Simulation summary

Si(100)-(2×1):Br with one Br on each dimer atom, etch step (*Si)2(*SiBr)SiBr + H(g) → Si-H-Si, with the radical bridging the two atoms whose bond has parted (H• breaking the Si-Si back bond), 1.18 nm² surface cell
functional: RPBE//r2SCAN+rVV10
remark: not checked against measurements
adsorption energy before reaction (negative if bound): 0.09 eV
reaction energy (from the separated reactants to the product): -0.70 eV

α-quartz SiO2(0001) with 9.7 F per nm², etch step (*O)SiF3 + HCl(g) → *OH + SiClF3(g) (HCl breaking the last Si-O back bond; once the site has reacted with 1 HF), 1.44 nm² cell
functional: rev-vdW-DF2//r2SCAN+rVV10
remark: not checked against measurements
adsorption energy before reaction (negative if bound): -0.18 eV
reaction energy (from the separated reactants to the separated products): 0.30 eV
reaction energy (from the separated reactants to the adsorbed products, before desorption): -0.06 eV
desorption energy of the gaseous product: 0.36 eV

Si0.5Ge0.5(100)-(2×1), with one F on each dimer atom, etch step F2(g) → F (on a further Ge and a further Ge) + F (on its neighbour Si), with the surface's Ge-Ge parted (the first reaction of F2 near the Ge-Si back bond of (*Si)2GeF2; once the site has reacted with 1 F2), site with one Ge atom initially bonded to two F (1.72, 1.77 Å) and two Si (2.39, 2.40 Å), 1.22 nm² surface cell
functional: rev-vdW-DF2//r2SCAN+rVV10
remark: not checked against measurements; one random arrangement of the alloy
adsorption energy before reaction (negative if bound): -0.15 eV
reaction energy (from the separated reactants to the product): -5.20 eV

otherwise hydrogen-covered 4H-SiC(11-20), reaction H(g) + CH3* → CH2* + H2(g) (abstraction by a radical) at a surface Si atom, neighbouring C capped by H, 1.07 nm² simulation cell
functional: HSE06-D3(BJ)//r2SCAN+rVV10
remark: not checked against measurements
adsorption energy before reaction (negative if bound): -0.01 eV
reaction energy (from the separated reactants to the separated products): -0.07 eV

β-Si3N4(0001) terminated with 6.0 NH2 and 6.0 NH groups per nm², reaction N-H* + Zr(NMe2)4 → N-Zr(NMe2)3* + HNMe2 (first ligand exchange), 1.50 nm² surface cell
functional: ωB97M-V//r2SCAN+rVV10
remark: not checked against measurements
adsorption energy before reaction (negative if bound): -0.98 eV
reaction energy (from the separated reactants to the separated products): -0.80 eV
reaction energy (from the separated reactants to the adsorbed products, before desorption): -0.91 eV
desorption energy of the gaseous product: 0.11 eV

slab of Ge(111) whose top-layer atoms are each capped with one H, etch step (*Ge)3GeH + HF(g) → (*Ge)2GeHF + *GeH (HF breaking the Ge-Ge back bond), 1.25 nm² surface cell
functional: r2SCAN+rVV10
remark: not checked against measurements
adsorption energy before reaction (negative if bound): -0.16 eV
reaction energy (from the separated reactants to the product): 0.58 eV

fluorinated (-111) surface of monoclinic HfO2 with 18.3 F atoms per nm², ligand transfer F* + BBr3 → Br* + BFBr2, which hands Br to a top Hf atom (originally bonded to 5 F and 3 O), 1.31 nm² surface cell
functional: HSE06-D3(BJ)//r2SCAN+rVV10
remark: not checked against measurements; the starting site has a lower form; the surface is metastable, as it has a lower form
adsorption energy before reaction (negative if bound): -0.59 eV
reaction energy (from the separated reactants to the separated products, in the surface's lowest form found): -0.33 eV